Simulation summary

## substrate-free film of 4 cation layers cut parallel to (100) from crystalline SnO2 of the α-PbO2 structure type (Pbcn), hkl relative to a 4.7 Å × 5.7 Å × 5.2 Å cell, unpassivated
PBEsol on r2SCAN+rVV10 geometries results
remark: not checked against measurements
surface energy per unit area (mean of both faces): 1.7 J/m2
total energy minus that of the bulk rutile (P42/mnm) phase: 846.7 meV per cation
E_rel of the parent bulk (ref. bulk rutile, P42/mnm): 42.4 meV per cation
absolute vacuum-level difference between the two surfaces: 0.00 eV

## tetragonal (P42/nmc) ZrO2 with Mg on 6.25% of the cation sites and compensating vacancies on 3.12% of the O sites, clamped to the polar phase's (001) plane at 0% biaxial strain, in its own lowest orientation, one quasi-random Zr30Mg2O62 cell
r2SCAN+rVV10 results
remark: the tetragonal cell is distorted, and is tetragonal only on average
effective coordination number around Mg: 4.9
average bond distance of Mg to its bonded neighbors: 2.060 Å
effective coordination number around Zr: 6.5
average bond distance of Zr to its bonded neighbors: 2.148 Å
effective coordination number around O: 3.3
average bond distance of O to its bonded neighbors: 2.145 Å

## monoclinic HfO2, interstitial O (O_{i}), energetically preferred configuration in each charge state
DD-r2SCAN results
remark: not checked against measurements
trace of the relaxation volume tensor for q = -2, EF at the VBM: 4.2 Å^3
relaxation volume (charge state -2, electron reservoir at the CBM): 1.7 Å^3
dΔE_f/dε for (001) in-plane biaxial strain (positive in tension), q = -2, εF = 0 at the VBM: 30 meV/%
dE^f/dε under [100] uniaxial tension, charge state -2, EF = EV: -21 meV/%

## dissociation of adsorbed SiClF3 into SiClF2* and F* on Si-terminated TaSi2(10-12)
rev-vdW-DF2 results
remark: the saddle is mainly another motion than the bond's breaking
dTS(Si-F), breaking bond: 1.74 Å
magnitude of the imaginary vibrational wavenumber at the saddle point, slab kept rigid: 47 cm⁻¹
net QTAIM charge on the adsorbate in the transition state: -0.47 e
ZPE difference between transition state and initial state: -0.04 eV

## gaseous Ga(tBu), name: (tert-butyl)gallium
PBE0-D3(BJ)//ωB97X-D3(BJ) results
remark: not checked against measurements
adiabatic ionization potential: 6.66 eV

## AuAl2 in Fm-3m, Au-Al divacancy
RPBE results
remark: not checked against measurements
association energy (Al vacancy and Au vacancy, positive if bound): 0.12 eV

## a-InGaZnO4 obtained at a quenching rate of 3 K ps⁻¹, O atom (bonded to 2 In and 1 Zn at 1.99 to 2.05 Å), defect-free quenched configuration #2
LAK on r2SCAN geometries results
remark: such values missed their lab check; a learned potential made the glass
NQCC C_Q for ¹⁷O: 3.80 MHz

## clean W(110), reaction H2 → H* + H*, supercell area of 1.13 nm²
rev-vdW-DF2//r2SCAN+rVV10 results
remark: r2SCAN+rVV10 missed its lab check on barriers; the adsorbed molecule has a nearly broken bond
activation barrier from the adsorbed state: 0.04 eV

## amorphous In-Zn mixed oxide with a molar In-to-Zn ratio of 5:1, O atom (bonded to 3 In and 1 Zn; 2.73 Å from the defect) at interstitial H (charge +1; as a hydroxyl; nearest metals In at 2.6 Å, In at 2.7 Å, In at 2.9 Å, In at 3.0 Å and In at 3.2 Å)
HSE06 on r2SCAN geometries results
remark: such values missed their lab check; a learned potential made the glass
NQCC C_Q for ¹⁷O: -2.86 MHz

## amorphous Ta2O5 (4.7 OH per nm²) with Ru(tmm)(CO)3 chemisorbed as O-Ru(CO)3(tmm·H)* via H transfer from O-H* to the tmm ligand, reaction Ru(CO)3(tmm·H)* + H2 → RuH(CO)3* + tmm·H2, 1.27 nm² surface unit cell, gas-phase pressure of 10 Pa
transition-state theory on r2SCAN+rVV10 results
remark: not checked against measurements; one patch of a glass that a learned potential made; the slab has a lower form; with estimated vibrations
log10(r_net / s⁻¹) per site at 150 °C, competing reactions neglected: -10.2
log10(r_net / s⁻¹) per site at 250 °C, competing reactions neglected: -7.7
log10(r_net / s⁻¹) per site at 350 °C, competing reactions neglected: -6.0
log10(r_net / s⁻¹) per site at 450 °C, competing reactions neglected: -4.8

## the reaction N2* → 2 N* on Al-terminated θ-CuAl2(001)
r2SCAN+rVV10//rev-vdW-DF2 results
remark: the same calculation in rev-vdW-DF2 missed its lab check; the surface itself rearranges
forward barrier Ea,fwd, referenced to the adsorbed reactant: 0.66 eV

## gaseous MoO2Cl(NMe2)⁻, doublet, anion of: chloro(dimethylamido)dioxomolybdenum
ωB97X-D3(BJ) results
net Hirshfeld charge on the Mo atom: 0.69 e
Hirshfeld (stockholder) charge of each O atom: -0.49 e
net Hirshfeld charge on the Cl atom: -0.36 e
Hirshfeld group charge q(NMe₂): -0.34 e
Hirshfeld atomic spin population of molybdenum: 0.79
Hirshfeld spin population on each O atom: 0.04

## the gas-phase ion-pair formation e⁻ + Sn(SH)2 → Sn(SH)⁺ + SH⁻ + e⁻
CCSD(T)//ωB97X-D3(BJ) results
remark: not checked against measurements
thermochemical reaction threshold ΔE(0 K): 7.86 eV

## clean Si0.25Ge0.75(001)-(2×1) at the in-plane lattice constant of Si (−3.0% strain), reaction SiH4(g) → SiH3* + H* (dissociative adsorption) at the two atoms of one dimer (bare Si and bare Si), surface supercell of 2.36 nm²
HSE06-D3(BJ)//r2SCAN+rVV10 results
remark: r2SCAN+rVV10 missed its lab check on barriers; one random arrangement of the alloy
activation energy from the adsorbed state: 0.33 eV
energy of the transition state above the separated reactants: -0.13 eV
ΔE‡_rev: 2.12 eV
overall kinetic barrier (largest cumulative energy climb between any state and a later one): 0.33 eV

## MoSi2(10-11) surface reaction MoO2Br2* → MoO2Br* + Br* (hexagonal crystal structure, Si-terminated slab)
optB88-vdW//rev-vdW-DF2 results
remark: this method puts whole depositions too far uphill; the surface itself rearranges
surface reaction energy ΔE, each adsorbate in its own cell: -0.54 eV

## gaseous SiMe2(iPr), name: isopropyldimethylsilicon
ωB97M-V//ωB97X-D3(BJ) results
energy of the relaxed cation relative to the cation at the neutral geometry: -1.00 eV
energy change on structural relaxation of the anion after vertical electron attachment: -0.64 eV

## gaseous GaCl3(PH3), name: trichloro(phosphine)gallium
CCSD(T)//ωB97X-D3(BJ) results
remark: not checked against measurements; DFT may falsely share the charge between the ion's pieces
IP_ad (cation is a complex of weakly interacting fragments): 9.89 eV

## interstitial oxygen in a stack of amorphous HfO2 sandwiched between TaN(001) electrodes with 4.8 more O atoms per nm², 2.2 Å from the outermost electrode layer at interface 1, areal density 8.0×10¹³ cm⁻²
hybrid DFT (HSE06) results
remark: one site in one model
defect-induced gain in Bader electrons of the electrode: -1.10
net Bader charge of the O atom: -1.28 e

## scission of surface-bound CH2C(O)CHCC into surface-bound CCCHCO and CH2 on Co(0001)
r2SCAN+rVV10//rev-vdW-DF2 results
remark: not checked against measurements; its magnetic state may differ from rev-vdW-DF2's
surface reaction energy ΔE, each adsorbate in its own cell: 0.61 eV

## bare Mo(110), surface Mo atom (bonded to 10 Mo, and to 2 C and N of the adsorbate; level with the adsorbate-free surface's top heavy atom) beside intact adsorbed imidazole, coverage 0.89 per nm²
PBEsol ΔSCF on r2SCAN+rVV10 geometries results
remark: its lab check passed, but had no case like this
Mo 3d5/2 binding energy (referenced to the Fermi level, calibrated to one measured line): 227.65 eV
Mo 3d5/2 relative binding energy (substrate line set to zero): -0.24 eV

## extra H atom at an interstitial site in an Pt(111)/a-Al2O3/Pt(111) sandwich, 1.1 Å from the outermost electrode layer at interface 1, areal density 9.9×10¹³ cm⁻²
hybrid DFT (HSE06) results
remark: one site in one model; run without spin
defect-induced gain in Bader electrons of the electrode: -0.01
net Bader charge of the H atom: 0.01 e

## amorphous Ga2O3 (a-Ga2O3), Ga atom (neighbours O at 1.81, 1.84, 1.86 and 1.95 Å; H at 1.94 Å; nearest metal Ga at 3.18 Å; 1.94 Å from the defect) at interstitial H (charge 0; as H on metal; nearest metals Ga at 1.8 Å, Ga at 1.9 Å, Ga at 2.4 Å, Ga at 2.9 Å and Ga at 3.0 Å)
DFT (r2SCAN) results
remark: a learned potential made the glass; the structure isn't a minimum in HSE06; this method's Ga and In couplings were 30 to 70% too small in two measured radicals; the isotropic part lacks core polarization; this form is never the stable one in HSE06
isotropic hyperfine parameter for ⁶⁹Ga: -42.5 MHz
⁶⁹Ga principal hyperfine coupling (smallest in magnitude): -32.9 MHz
intermediate-magnitude principal component of the gallium-69 hyperfine interaction: -46.7 MHz
principal ⁶⁹Ga HFCC (largest in magnitude): -47.8 MHz

## polar orthorhombic (Pca21) Hf0.5Zr0.5O2, (111) film at -1% biaxial strain, one quasi-random Hf16Zr16O64 cell, uniform polarization reversal with oxygen crossing the cation planes, through Pbcm
DFT-LDA results
remark: not checked against measurements
polarization switching barrier: 145.1 meV per formula unit
Psp (half the switching charge along c): 65.8 μC/cm2

## cleavage of adsorbed SiBr2CH3 into adsorbed SiBrCH3 and one Br adatom on the Si-terminated (021) face of TiSi2 in the C49 structure (lattice constants ordered a < c < b)
optB88-vdW//rev-vdW-DF2 results
remark: the same calculation in rev-vdW-DF2 missed its lab check; no saddle, as the path falls straight to the products
top of the proposed energy profile, referenced to the adsorbed reactant: 0.40 eV

## CrB-type AlZr in Cmcm, No. 63, J ∥ [10-1] on (101), single crystal, Fuchs-Sondheimer-type diffuse surfaces with p = 0
r2SCAN + a Boltzmann size-effect model results
remark: not checked against measurements; its bulk resistivity comes from a calculation that missed its lab check
ρ(295 K) of a square wire, w = h = 5 nm: 67.7 μΩ cm
ρ(295 K) of a square wire, w = h = 10 nm: 49.2 μΩ cm
ρ(295 K) of a square wire, w = h = 20 nm: 40.3 μΩ cm

## A-type La2O3, Y substitutional on La (Y_{La}), net spin moment: 0 μB for charge 0, 1 μB for charge -1
hybrid DFT (HSE06) results
remark: the host also self-traps holes; such values missed their lab check
emission FWHM at 0 K for hole capture in charge state -1: 0.46 eV

## a-SiO2 with an OH site density of 4.1 sites/nm², reaction Ru(tmm)(CO)3 → Ru(tmm)(CO)2* + CO (Ru(tmm)(CO)3 = tricarbonyl(trimethylenemethane)ruthenium) at a full inhibitor layer of acetic acid (bound by AcOH + OH* → C2H3O2* + H2O; 3.4 per nm²), supercell area of 1.45 nm²
optB88-vdW//r2SCAN+rVV10 results
remark: not checked against measurements; one patch of a glass that a learned potential made; the slab has a lower form
reaction energy from the separated reactants to the adsorbed products: 0.61 eV
ΔE_rxn (separated reactants → separated products): 0.98 eV

## CCCHCC(a) → CHCC(a) + C2(a), RhAl(110), Al/Rh termination
optB88-vdW//rev-vdW-DF2 results
remark: the same calculation in rev-vdW-DF2 missed its lab check
forward barrier Ea,fwd, referenced to the adsorbed reactant: 1.87 eV

## beta-Si3N4 in P63/m, interstitial Pt, net spin 1 μB at charge +1 and 0 μB at charge 0
DFT (r2SCAN) results
remark: other motions may carry the capture; the carrier changes its orbital on the way; one vibration describes it poorly; such barriers missed their lab check, and real ones can be far lower
Marcus-theory energy barrier to electron capture, initial charge +1: 1.39 eV

## clean Ru(0001), reaction [C4H9N]H* + Ru(EtCp)2 → [C4H9N]Ru(EtCp)* + EtCpH (Ru(EtCp)2 = bis(ethylcyclopentadienyl)ruthenium) at a full inhibitor layer of butylamine (bound by BuNH2 → C4H10N* + ½ H2; 2.5 per nm²), supercell area of 1.57 nm²
optB88-vdW//r2SCAN+rVV10 results
remark: not checked against measurements; an unconfirmed saddle
saddle-point energy relative to the isolated reactants: 1.70 eV
activation barrier from the adsorbed state: 2.73 eV

## gas-phase reaction TiF2Cl2 → TiF2Cl + Cl
ωB97M(2)//PBE0-D3(BJ) results
bond dissociation enthalpy at 298 K: 383.6 kJ mol⁻¹

## non-crystalline GeO2, reaction Ge-O + H2O → Ge-OH + H-O of one molecule with one Ge-O bond, scission of a representative 1.75 Å bond, with 4 O around the attacked germanium and 2 Ge subtending 132° at the leaving oxygen
PBE0-D3(BJ) on r2SCAN+rVV10 geometries results
remark: not checked against measurements; a learned potential made the glass; other bonds change too
energy of the unreacted molecule adjacent to the bond vs. the isolated molecule and guest-free glass: -0.54 eV